DFT results

Within DFT-LDA, polar orthorhombic (Pca21) ZrO₂ with Zn on 3.12% of the cation sites and compensating vacancies on 1.56% of the O sites ((111) film at +2% biaxial strain, one quasi-random Zr31ZnO63 cell) (remark: not checked against measurements) is found to have a direction-averaged clamped-strain static permittivity of 28.1, an ε⊥ (static, normal to the film plane, fixed strain) of 28.6, a mean optical dielectric constant of 5.44, a long-axis (a) static dielectric constant, strain-clamped of 22.5, an εb at fixed strain (static) of 30.0 and a static dielectric constant parallel to the polarization axis c at constant strain of 32.0.
Ba-doped rutile TiO₂ with 1 Ba replacing Ti and 1 O vacancy per 16 formula units (lowest arrangement found, stress-free, space group P1, the ideal rutile cell's axes a ≤ b, single domain at 0 K and fixed strain) was studied in DFT-LDA (remark: the same calculation in r2SCAN+rVV10 missed its lab check; the rutile cell is partly reconstructed; the rutile cell can't hold a distortion that may lower it; the cell is polar, so this may be a frozen ferroelectric's response; undoped rutile TiO2 comes out much too soft), where its Tr(ε_static)/3 equals 62.3, its static εr (E ∥ a) equals 48.8, its static κ along the b axis equals 59.0 and its static permittivity εc equals 79.0.
perovskite BaTiO3 with 2 Zr for Ti in 8 formula units (one quasi-random cell, stress-free, space group Cm, pseudocubic axes a ≤ b ≤ c, single domain at 0 K and fixed strain) was studied in r2SCAN+rVV10 with PBEsol's Born charges and ε∞ (remark: this method missed its lab check; the cell is polar, so this may be a frozen ferroelectric's response), where its Tr(ε_static)/3 equals 39.7, its static εr (E ∥ a) equals 46.6, its static κ along the b axis equals 46.6 and its static permittivity εc equals 25.9.
Ruddlesden-Popper Sr3Ti2O7 with 2 K for Sr and 2 Ta for Ti in 2 formula units (lowest arrangement found, stress-free, space group C2, the ideal Ruddlesden-Popper cell's axes a ≤ b, single domain at 0 K and fixed strain) was studied in GGA-PBEsol (remark: the same calculation in r2SCAN+rVV10 missed its lab check; a very soft mode makes the permittivity uncertain along one axis; the cell is polar, so this may be a frozen ferroelectric's response), where its Tr(ε_static)/3 equals 110, its static εr (E ∥ a) equals 159, its static κ along the b axis equals 156 and its static permittivity εc equals 15.4.
Within r2SCAN+rVV10, the polar Pca2₁ phase of HfO₂ with 3.12 cat.% Si (stress-free, one quasi-random Hf31SiO64 cell) is found to have a direction-averaged clamped-strain static permittivity of 22.3, a long-axis (a) static dielectric constant, strain-clamped of 19.3, an εb at fixed strain (static) of 25.0 and a static dielectric constant parallel to the polarization axis c at constant strain of 22.6.
polar orthorhombic (Pca21) Hf₀.₅Zr₀.₅O₂ with Fe on 18.8% of the cation sites and compensating vacancies on 4.69% of the O sites (stress-free, one quasi-random Hf13Zr13Fe6O61 cell) was studied in r²SCAN (remark: an electronic state is unsure), where its direction-averaged clamped-strain static permittivity equals 25.1, its long-axis (a) static dielectric constant, strain-clamped equals 22.4, its εb at fixed strain (static) equals 26.2 and its static dielectric constant parallel to the polarization axis c at constant strain equals 26.5.
P42/nmc tetragonal HfO₂, Y on 12.5% of cation sites, compensating O vacancies on 3.12% of O sites (clamped to the polar phase's (001) plane at 0% biaxial strain, in its own lowest orientation, one quasi-random Hf28Y4O62 cell) was studied in DFT-LDA (remark: the same calculation in r2SCAN+rVV10 missed its lab check; the tetragonal cell is distorted, and is tetragonal only on average), where its direction-averaged clamped-strain static permittivity equals 26.8, its zero-frequency out-of-plane permittivity, strain-clamped, with in-plane fourfold axis equals 29.6, its smallest eigenvalue of the static εr tensor at zero strain change equals 22.6, its intermediate principal low-frequency dielectric constant at constant strain, ionic plus electronic equals 28.3 and its highest principal static relative permittivity at constant strain equals 29.7.
Within GGA-PBEsol, polar orthorhombic ZrO₂ (space group Pca2₁) ((011) film at +1% biaxial strain) (remark: not checked against measurements) is found to have a direction-averaged clamped-strain static permittivity of 27.4, an ε⊥ (static, normal to the film plane, fixed strain) of 29.1, a mean optical dielectric constant of 5.52, a long-axis (a) static dielectric constant, strain-clamped of 23.4, an εb at fixed strain (static) of 29.9 and a static dielectric constant parallel to the polarization axis c at constant strain of 28.9.
P42/nmc tetragonal HfO₂, Y on 6.25% of cation sites, compensating O vacancies on 1.56% of O sites (clamped to the polar phase's (111) plane at 0% biaxial strain, in its own lowest orientation, one quasi-random Hf30Y2O63 cell) was studied in r2SCAN+rVV10 (remark: this method missed its lab check; the tetragonal cell is distorted, and is tetragonal only on average), where its direction-averaged clamped-strain static permittivity equals 45.5, its static εzz at fixed strain, z along the film normal and the fourfold axis at about 55° to z equals 38.4, its smallest eigenvalue of the static εr tensor at zero strain change equals 19.3, its intermediate principal low-frequency dielectric constant at constant strain, ionic plus electronic equals 42.5 and its highest principal static relative permittivity at constant strain equals 74.9.
Ga/Mo co-substituted anatase TiO₂ with 2 Ga and 1 Mo on the Ti sublattice per 16 f.u. (lowest arrangement found, stress-free, space group P-4m2, the ideal anatase cell's axes a ≤ b, single domain at 0 K and fixed strain) was studied in GGA-PBEsol (remark: the same calculation in r2SCAN+rVV10 missed its lab check), where its Tr(ε_static)/3 equals 42.8, its static εr (E ∥ a) equals 51.5, its static κ along the b axis equals 51.5 and its static permittivity εc equals 25.4.
Within HSE, P21/c-phase ZrO₂ with 6.25% of cation sites Gd, 3.12% of cation sites Ge and 1.56% of O sites vacant to compensate charge (stress-free, one quasi-random Zr29Gd2GeO63 cell) is found to have a direction-averaged clamped-strain static permittivity of 19.4, a smallest eigenvalue of the static εr tensor at zero strain change of 16.6, an intermediate principal low-frequency dielectric constant at constant strain, ionic plus electronic of 19.9 and a highest principal static relative permittivity at constant strain of 21.5.
tetragonal (P42/nmc) Hf0.5Zr0.5O2 with Sr on 3.12% of the cation sites and compensating vacancies on 1.56% of the O sites (clamped to the polar phase's (111) plane at +2% biaxial strain, in its own lowest orientation, one quasi-random Zr16Hf15SrO63 cell) was studied in r2SCAN+rVV10 (remark: this method missed its lab check; the tetragonal cell is distorted, and is tetragonal only on average), where its direction-averaged clamped-strain static permittivity equals 40.0, its static εzz at fixed strain, z along the film normal and the fourfold axis at about 55° to z equals 33.3, its smallest eigenvalue of the static εr tensor at zero strain change equals 20.9, its intermediate principal low-frequency dielectric constant at constant strain, ionic plus electronic equals 42.8 and its highest principal static relative permittivity at constant strain equals 56.4.
Within HSE, polar orthorhombic (Pca21) Hf0.5Zr0.5O2 with Yb on 6.25% of the cation sites and compensating vacancies on 1.56% of the O sites (stress-free, one quasi-random Hf15Zr15Yb2O63 cell) is found to have a direction-averaged clamped-strain static permittivity of 22.5, a long-axis (a) static dielectric constant, strain-clamped of 19.5, an εb at fixed strain (static) of 23.8 and a static dielectric constant parallel to the polarization axis c at constant strain of 24.2.
Within r²SCAN, polar orthorhombic (Pca21) ZrO₂ with La on 6.25% of the cation sites and compensating vacancies on 1.56% of the O sites ((001) film at 0% biaxial strain, one quasi-random Zr30La2O63 cell) (remark: not checked against measurements) is found to have a direction-averaged clamped-strain static permittivity of 27.1, an ε⊥ (static, normal to the film plane, fixed strain) of 29.8, a mean optical dielectric constant of 4.98, a long-axis (a) static dielectric constant, strain-clamped of 23.0, an εb at fixed strain (static) of 28.4 and a static dielectric constant parallel to the polarization axis c at constant strain of 29.8.
P42/nmc tetragonal HfO₂, Sc on 6.25% of cation sites, compensating O vacancies on 1.56% of O sites (clamped to the polar phase's (001) plane at -1% biaxial strain, in its own lowest orientation, one quasi-random Hf30Sc2O63 cell) was studied in r²SCAN (remark: the same calculation in r2SCAN+rVV10 missed its lab check; functionals disagree widely), where its direction-averaged clamped-strain static permittivity equals 74.8, its zero-frequency out-of-plane permittivity, strain-clamped, with in-plane fourfold axis equals 113.5, its smallest eigenvalue of the static εr tensor at zero strain change equals 17.8, its intermediate principal low-frequency dielectric constant at constant strain, ionic plus electronic equals 84.0 and its highest principal static relative permittivity at constant strain equals 122.7.
SrTiO₃ (perovskite, 4 f.u. cell, 3 Ba in place of Sr) (lowest arrangement found, (001) film clamped to the lattice of LaNiO3, space group P4mm, pseudocubic axes a ≤ b, single domain at 0 K and fixed strain) was studied in GGA-PBEsol (remark: the same calculation in r2SCAN+rVV10 missed its lab check; for one orientation of the dopants; the cell is polar, so this may be a frozen ferroelectric's response; omits the quantum motion that keeps real SrTiO3 non-polar), where its Tr(ε_static)/3 equals 37.0, its static out-of-plane permittivity equals 18.4, its static εr (E ∥ a) equals 46.2, its static κ along the b axis equals 46.2 and its static permittivity εc equals 18.4.
polar orthorhombic (Pca21) Hf0.5Zr0.5O2 with Mg on 3.12% of the cation sites and compensating vacancies on 1.56% of the O sites ((001) film at -2% biaxial strain, one quasi-random Zr16Hf15MgO63 cell) was studied in r2SCAN+rVV10 (remark: not checked against measurements), where its direction-averaged clamped-strain static permittivity equals 21.6, its ε⊥ (static, normal to the film plane, fixed strain) equals 24.2, its mean optical dielectric constant equals 4.84, its long-axis (a) static dielectric constant, strain-clamped equals 18.6, its εb at fixed strain (static) equals 22.0 and its static dielectric constant parallel to the polarization axis c at constant strain equals 24.2.
Within r²SCAN, polar orthorhombic (Pca21) HfO₂ with Mn on 9.38% of the cation sites and compensating vacancies on 4.69% of the O sites (stress-free, one quasi-random Hf29Mn3O61 cell) (remark: the polar phase is strongly distorted; linear only in small fields) is found to have a direction-averaged clamped-strain static permittivity of 28.7, a long-axis (a) static dielectric constant, strain-clamped of 21.8, an εb at fixed strain (static) of 25.7 and a static dielectric constant parallel to the polarization axis c at constant strain of 38.6.
Within DFT-LDA, P42/nmc tetragonal HfO₂, Be on 9.38% of cation sites, compensating O vacancies on 4.69% of O sites (stress-free, one quasi-random Hf29Be3O61 cell) (remark: the same calculation in r2SCAN+rVV10 missed its lab check; the tetragonal cell is distorted, and is tetragonal only on average) is found to have a direction-averaged clamped-strain static permittivity of 25.3, a smallest eigenvalue of the static εr tensor at zero strain change of 19.8, an intermediate principal low-frequency dielectric constant at constant strain, ionic plus electronic of 24.9 and a highest principal static relative permittivity at constant strain of 31.2.
Within r2SCAN+rVV10, Ga/F co-substituted polar orthorhombic Hf₀.₅Zr₀.₅O₂, Ga at 6.25% of the cation sublattice and F at 3.12% of the anion sublattice (stress-free, one quasi-random Hf15Zr15Ga2O62F2 cell) is found to have a direction-averaged clamped-strain static permittivity of 22.9, a long-axis (a) static dielectric constant, strain-clamped of 20.1, an εb at fixed strain (static) of 24.2 and a static dielectric constant parallel to the polarization axis c at constant strain of 24.4.
Ti-doped m-HfO₂ (P21/c), 37.5 cat% Ti (stress-free, one quasi-random Hf20Ti12O64 cell) was studied in DFT-LDA, where its direction-averaged clamped-strain static permittivity equals 22.9, its smallest eigenvalue of the static εr tensor at zero strain change equals 17.2, its intermediate principal low-frequency dielectric constant at constant strain, ionic plus electronic equals 23.8 and its highest principal static relative permittivity at constant strain equals 27.7.
Within r2SCAN+rVV10 with PBEsol's Born charges and ε∞, perovskite SrTiO3 with 1 Y for Sr and 1 Al for Ti in 8 formula units (one quasi-random cell, stress-free, space group P1, pseudocubic axes a ≤ b ≤ c, single domain at 0 K and fixed strain) (remark: this method missed its lab check; the cell is polar, so this may be a frozen ferroelectric's response; omits the quantum motion that keeps real SrTiO3 non-polar) is found to have a Tr(ε_static)/3 of 145, a static εr (E ∥ a) of 232, a static κ along the b axis of 107 and a static permittivity εc of 96.3.
Within HSE, polar orthorhombic (Pca21) Hf₀.₅Zr₀.₅O₂ with Tb on 12.5% of the cation sites and compensating vacancies on 3.12% of the O sites (stress-free, one quasi-random Hf14Zr14Tb4O62 cell) is found to have a direction-averaged clamped-strain static permittivity of 24.1, a long-axis (a) static dielectric constant, strain-clamped of 20.3, an εb at fixed strain (static) of 24.1 and a static dielectric constant parallel to the polarization axis c at constant strain of 28.0.
Within r²SCAN, (Y, Nb)-codoped t-HfO₂ (P42/nmc) with dopants on 6.25% and 6.25% of cation sites, respectively (stress-free, one quasi-random Hf28Y2Nb2O64 cell) (remark: the same calculation in r2SCAN+rVV10 missed its lab check; the tetragonal cell is distorted, and is tetragonal only on average; the cell is held, and may deform if free) is found to have a direction-averaged clamped-strain static permittivity of 44.3, a smallest eigenvalue of the static εr tensor at zero strain change of 20.2, an intermediate principal low-frequency dielectric constant at constant strain, ionic plus electronic of 49.2 and a highest principal static relative permittivity at constant strain of 63.5.